Calculated properties

[r²SCAN ΔSCF on r²SCAN+rVV10 geometries] Si(100)-(2×1) slab with one NH2 at the same end of every dimer in a row and one H at the opposite end, C atom (bonded to 2 H, C and Ga; one of 3 alike) of intact adsorbed GaEt3, coverage 0.85 per nm² (remark: its lab check passed, but had no case like this): binding energy Eb of the carbon 1s level with respect to the vacuum level of the surface without adsorbates (calibrated to one measured line) = 287.43 eV
[r2SCAN meta-GGA] monoclinic hafnium(IV) oxide (P2_1/c), Cu-Al pair (Cu_i–Al_Hf), charge 0, atom: Cu with 5 O at 1.99 to 2.21 Å, 1 Al at 2.42 Å and 2 Hf at 2.80 to 2.82 Å, part of the defect: ground-state Bader charge of Cu = 0.64 e
[r²SCAN with semicore states] amorphous InGaZnO_x (In/Ga/Zn molar ratio 1/2/1), O atom (bonded to 2 In and 1 Ga at 1.82 to 2.16 Å), defect-free, quenched sample 7 (remark: such values missed their lab check; a learned potential made the glass): ¹⁷O quadrupole coupling constant (C_Q) = 5.34 MHz
[r2SCAN meta-GGA] MoP (molybdenum monophosphide) (P-6m2), (10-10) cleavage, WC-type structure, cut between atomic planes 1.87 Å apart, with P outermost on one side and Mo on the other (remark: r2SCAN probably overstates the clean faces' magnetism): traction at a rigid opening displacement of 1.05 Å = 28.0 GPa, traction at a rigid opening displacement of 1.4 Å = 17.0 GPa, traction at a rigid opening displacement of 1.9 Å = 7.23 GPa, traction at a rigid opening displacement of 2.6 Å = 2.34 GPa, traction at a rigid opening displacement of 3.6 Å = 0.56 GPa
[harmonic transition-state theory on rev-vdW-DF2] reaction SiH3N(CH3)2* → N(CH3)2* + SiH3* on Si-terminated PtSi(011) (axes b < a < c) precovered with 5.1 F per nm², 1.58 nm² cell (remark: this method missed its lab check on clean surfaces' barriers; the surface itself rearranges; the layer rearranges into a higher form than its reference, and a lower one may exist; any barrier to entering the layer is left out; may be too fast, as any rise to the separated fragments isn't counted): log10 of the reactive sticking coefficient at 300 °C, neglecting site blocking by the layer = -8.3
[ωB97X-D3(BJ)] the product complex of the gas-phase ligand exchange TaH2F3 + AlH3 → TaH3F2 + AlH2F, singlet: Al–F distance (bond formed in the reaction) = 1.66 angstrom, Mayer bond order of the new Al–F bond made by the reaction = 1.07
[harmonic transition-state theory on r²SCAN+rVV10//rev-vdW-DF2] MoO2Cl2* → MoOCl2* + O* step on Si-terminated Mo3Si(110) at a N(CH3)2 precoverage of 3.7 nm⁻², 1.35 nm² cell (remark: the same calculation in rev-vdW-DF2 missed its lab check on clean surfaces' barriers; the layer rearranges into a higher form than its reference, and a lower one may exist; the search may have missed a lower arrangement of the layer; may be too fast, as any rise to the separated fragments isn't counted): base-10 logarithm of the forward reaction rate constant in s⁻¹ at 200 °C = 6.2, base-10 logarithm of the forward reaction rate constant in s⁻¹ at 300 °C = 7.4, base-10 logarithm of the forward reaction rate constant in s⁻¹ at 400 °C = 8.3, log10 of the reactive sticking coefficient at 300 °C, neglecting site blocking by the layer = 0.0
[r2SCAN meta-GGA] amorphous InGaZnO_x (In/Ga/Zn molar ratio 1/1/2), Ga atom (bonded to 4 O; 3.34 Å from the defect) (the lower in shift of 2 such) at an O vacancy (charge +2; the missing O was bonded to 2 In and 1 Ga; nearest metals In at 2.3 Å, In at 2.3 Å, Ga at 3.2 Å, Ga at 3.3 Å and Ga at 3.3 Å) (remark: not checked against measurements; a learned potential made the glass; includes a lasting rearrangement of the glass; without the cell's charged background, about 0.2 eV higher per unit of positive charge; with the core hole its sign may differ): initial-state Ga 1s binding energy relative to the average for gallium in the defect-free film = -0.03 eV, change in the atom's initial-state Ga 1s binding energy on introducing the defect = 0.04 eV